crystal  space group  case  theory  surface energy [J m⁻²]
MnCo5  P4/mmm  (101) surface, 9.5 Å film  MEAM (force field)  1.95